At the CCSD(T)//PBE0-D3(BJ) level, the gas-phase reaction InH2(OEt) → InH2(OH) + C2H4 (remark: not checked against measurements) shows a ΔrH(298 K) of 47.6 kJ mol⁻¹. At the HSE06-D3(BJ)//r2SCAN+rVV10 level, the etch step (*Si)SiH2Cl + H2O(g) → *SiH + SiH2Cl(OH)(g) (H2O breaking the last Si-Si back bond) on Si(111) with one H bonded to every outermost Si atom (1.15 nm² cell) (remark: not checked against measurements) shows an energy of adsorption before the reaction step (negative if bound) of -0.19 eV, a net reaction energy including product desorption, relative to the separated reactants of -0.40 eV, a reaction energy before product desorption, relative to the separated reactants of -0.69 eV and a desorption energy of the volatile product of 0.29 eV. At the PBEsol on r2SCAN geometries level, W_Ru substitutional defect in amorphous Ru50Zr50 (mean over sites) (remark: not checked against measurements; a learned potential made the glass; sites were chosen for an easy hop of the host's atom) shows a ΔE‡ for the hop into a neighboring Ru vacancy of 1.24 eV. According to ωB97X-D3(BJ), gaseous IrBr(CO)⁺ (doublet, cation of: bromo(carbonyl)iridium) has a Hirshfeld atomic charge of Ir of 0.56 e, a Hirshfeld atomic charge of Br of 0.21 e, a Hirshfeld partial charge on the carbonyl (CO) ligand of 0.23 e, a Hirshfeld spin population on the Ir atom of 0.78, a Hirshfeld spin population on the Br atom of 0.23 and a Hirshfeld fragment spin population ρ_spin of the carbonyl ligand of -0.01. At the RPBE//rev-vdW-DF2 level, the reaction SiF3CH3* → SiF2CH3* + F* on Si-terminated TaSi2(10-12) shows an activation energy (Ea) relative to the adsorbed reactant state of 1.12 eV and a transition-state level on the energy profile, with the gas-phase reactant as zero of 1.20 eV. According to r2SCAN on HSE06 geometries, Fe on Si's site in alpha-quartz SiO2 [P3221] (charge 0, spin 2, about C2 symmetry, nucleus: O with 1 Si at 1.62 Å and 1 Fe at 1.74 Å, 1.74 Å from the atom with the most spin, mean of 2 alike) (remark: in a test radical the isotropic part was over 25% off the all-electron value) has a ¹⁷O isotropic hyperfine coupling constant of -20.3 MHz and a uniaxial hyperfine constant b of the oxygen-17 nucleus (A∥ = a + 2b) of 4.34 MHz. At the transition-state theory on optB88-vdW//r2SCAN+rVV10 level, the reaction Mo(NMe2)4 → Mo(NMe2)3* + NMe2* (Mo(NMe2)4 = tetrakis(dimethylamido)molybdenum) at a full inhibitor layer of aniline (bound by aniline → C6H6N* + ½ H2; 2.6 per nm²) on Mo(110) (clean surface) (1.54 nm² cell, gas at 10 Pa) (remark: not checked against measurements; a structure isn't fully relaxed; from a constrained structure, not a true saddle; the final products' energy is unknown; with estimated vibrations) shows a log10 of the net rate per site in s⁻¹ at 150 °C, ignoring competing reactions of -44.9, a log10 of the net rate per site in s⁻¹ at 250 °C, ignoring competing reactions of -37.4 and a log10 of the net rate per site in s⁻¹ at 350 °C, ignoring competing reactions of -32.2. At the LAK ΔSCF on r2SCAN geometries level, a Si atom (bonded to 3 O at 1.62 to 1.67 Å and 1 Si at 2.49 Å; 1.3 Å from the defect's centre; 2.9 Å into the amorphous SiO2 from the electrode's outer plane) at an O vacancy (3.8 Å into the amorphous SiO2 from the electrode's outer plane) in a stack of Ru(0001)–amorphous SiO2–Ru(0001) junction with O added at an areal density of 1.1 nm⁻² (remark: atoms' shifts narrowly missed their lab check; one small model of the interface; the shift's zero is unsure by a few tenths of an eV; the frozen core made Si's shifts 12% too large in test molecules) shows a Si 2p core-level shift (CLS) referenced to the average binding energy 3 to 5.5 Å from the metal in amorphous SiO2 with the defect absent of -2.19 eV. According to ωB97M-V//ωB97X-D3(BJ), the gas-phase dissociative electron attachment e⁻ + AlMe2(PH3) → AlMe2⁻ + PH3 (remark: not checked against measurements) has a thermodynamic threshold (T = 0 K) of -0.60 eV. According to ωB97M-V/SMD//B3LYP-D4, the second transition state in the aqueous cleavage of the Si-O bond of Si(OH)-O at a corner of the cube Si8O12, whose other corners bear H (a cluster model of SiO2) by H3PO4 (3 further explicit waters, etchant at 1 mol/L, associative path; at this point: Si-O breaks and 2 H transfers) has a Wiberg bond index of the Si–O bond to the leaving group of 0.37, an IAO charge on the central Si atom of 1.88 e and a leaving-oxygen IAO charge of -0.91 e. According to hybrid DFT (HSE06), wurtzite GaN with Lu on 8.33% of the cation sites (stress-free, one quasi-random Ga44Lu4N48 cell) (remark: not checked against measurements) has a square of the thickness-mode electromechanical coupling factor kt of 3.1 %. At the optB88-vdW//rev-vdW-DF2 level, Ni(CH3C(O)CHC(CH2)O)* → Ni* + CH3C(O)CHC(CH2)O* on Ni(111) (remark: the same calculation in rev-vdW-DF2 missed its lab check) shows an activation energy (Ea) relative to the adsorbed reactant state of 0.84 eV. At the PBEsol ΔSCF on HSE06 geometries level, an As atom (bonded to 1 Al at 2.43 Å, 1 Ga at 2.44 Å and 1 In at 2.61 Å; 4.5 Å from the defect's centre; 1.0 Å into the In0.5Ga0.5As from the interface) at an As dangling bond (backed by one Al, one Ga and one In) (charge -1; 0.8 Å into the In0.5Ga0.5As from the interface) in a stack of Al2O3 on the As-terminated In0.5Ga0.5As(001) surface (remark: atoms' shifts narrowly missed their lab check; one small model of the interface; the alloy is an ordered stand-in) shows an As 3d core-level shift relative to the same atom in the defect-free structure of -0.16 eV, an As 3d core-level shift in the initial-state approximation, with respect to the same atom in the absence of the defect of -0.16 eV and a core-hole screening contribution to the As 3d shift with respect to the same atom in the absence of the defect of 0.00 eV. According to HSE06 on r2SCAN geometries, β-Ga2O3 (C2/m) with Ce on 8.33% of the Ga sites (3.2×10²¹ cm⁻³) (periodic array of neutral dopants, site beside 6 O, at the undoped r2SCAN lattice, no spin-orbit coupling) (remark: not checked against measurements; the valence band edge is ill-defined) has a calculated mean energy of the majority-spin in-gap impurity band above the valence band maximum of 3.63 eV, a calculated bottom of the majority-spin impurity band in the band gap, measured from the valence band maximum of 3.62 eV, a calculated top of the majority-spin in-gap impurity band relative to the VBM of 3.64 eV, a fractional occupancy f of the majority-spin impurity band within the gap of 100 %, a Ce-projected weight of the in-gap impurity band (majority spin) of 98 % and a weight on the first coordination shell of Ce of the majority-spin impurity band (IB) within the bandgap of 1 %. According to DFT (r2SCAN), the Si_{N} defect in wurtzite gallium nitride (charge 0, Cs but nearly C3v symmetry, local vibrational mode: the 3rd highest of 3, in a phonon gap) has a kinetic energy distribution (KED) fraction for the Si atom in the defect of 0.55, a mode KE fraction on one Ga (2.26 Å from defect Si) of 0.12, a mode KE fraction on one Ga (2.23 Å from defect Si) of 0.09, a mode KE fraction on one Ga (2.21 Å from defect Si) of 0.03 and an inclination to the c axis of the motion of the silicon atom in the defect of 80 deg. According to DFT (LDA), Cr-substituted polar orthorhombic Hf0.5Zr0.5O2 with Cr on 12.5% of cation sites and 3.12% of the O sites vacant to compensate it (stress-free, one quasi-random Hf14Zr14Cr4O62 cell, single domain, axis 1 the long one and 3 along the polarization as counted from fluorite) (remark: not checked against measurements) has a second-order elastic constant C11 of 347 GPa, a second-order elastic constant C22 of 377 GPa, a second-order elastic constant C33 of 351 GPa, a second-order elastic constant C23 of 132 GPa, a second-order elastic constant C13 of 118 GPa and a second-order elastic constant C12 of 151 GPa. According to r2SCAN on HSE06 geometries, interstitial C in monoclinic HfO2 [P21/c] (charge +1, spin 1/2, about C1 symmetry, nucleus: Hf with 7 O at 2.05 to 2.34 Å and 1 C at 2.32 Å, 2.32 Å from the atom with the most spin) has an integrated spin magnetization in the atom's Voronoi volume of -0.010 electrons. According to PBE0-D3(BJ), the gas-phase reaction SiMe(OMe)3 + H2O → SiMe(OH)(OMe)2 + MeOH (remark: not checked against measurements; the barrier from the reactants' complex may be much higher) has an enthalpy of activation at 298 K (one step, relative to separated reactants) of 88.7 kJ mol⁻¹ and a ΔS_act at 298 K, 1 bar (one step, reactants at infinite separation) of -177 J/(mol K). According to RPBE//rev-vdW-DF2, the reaction Ru(cymene)(chd)* → Ru(chd)* + cymene* on Ru(0001) (chd: 1,3-cyclohexadiene, cymene: p-cymene) (remark: the path may rise further; only an estimate, as no saddle converged; the reactant is unbound in this method, so this means little) has an activation energy (Ea) relative to the adsorbed reactant state of 1.08 eV. According to r2SCAN-D4/SMD//B3LYP-D4, the oxidation of the Ge–Ge bond in the germanium cluster model GeF3–GeH3 by HO2⁻ in aqueous solution (3 further explicit waters, etchant at 1 mol/L, multistep oxidation) (remark: this method missed its lab check; no saddle was found, so a constrained structure stands in for it; in ωB97M-V/SMD it lies below a neighboring minimum, so is no barrier from that side) has a Gibbs free energy of the first transition state (Ge-O bond formation) relative to the separated reactants at 25 °C of 16.8 kJ mol⁻¹. According to LC-ωPBE-D3(BJ)/SMD//B3LYP-D4 with no outer waters, the aqueous conversion of [In(HCO3)(OH)(H2O)4]⁺ (octahedral, singlet, ligand bound by 1 O, protonated at O) to [In(HCO3)(OH)(H2O)5]⁺ (pentagonal bipyramidal, singlet, ligand bound by 1 O, protonated at O) (balanced by liquid water; ligand, in any protonation state: carbonate) (remark: not checked against measurements) has a standard ΔG at 25 °C of 26.0 kJ mol⁻¹. According to LAK on r2SCAN geometries, an O atom (bonded to 3 In and 1 Zn; 3.57 Å from the defect) at interstitial H (charge -1; as H on metal; nearest metals In at 1.8 Å, Ga at 2.2 Å, Zn at 2.3 Å, In at 3.1 Å and In at 3.3 Å) in amorphous In-Ga-Zn oxide (In:Ga:Zn = 3:1:2) (remark: such values missed their lab check; a learned potential made the glass; usually not the lowest form at this charge) has an oxygen-17 quadrupolar coupling C_Q of 3.53 MHz. According to rev-vdW-DF2, Al(C2H5)(CH3O) adsorbed on Al-terminated Al3Ta(110) has a d(C–O) in the adsorbate of 1.44 Å. At the r2SCAN ΔSCF on HSE06+D3(BJ) geometries level, a Hf atom (bonded to 7 O at 1.98 to 2.34 Å; 2.0 Å from the defect's centre; 2.9 Å into the amorphous HfO2 from the interface) at an O dangling bond (backed by two Hf) (charge -1; 1.6 Å into the amorphous HfO2 from the interface) in a stack of amorphous HfO2 on monolayer WSe2 (remark: atoms' shifts narrowly missed their lab check; one small model of the interface; the frozen core made Hf's shifts 21% too large in test molecules) shows a Hf 4f core-level shift relative to the same atom in the defect-free structure of -0.60 eV.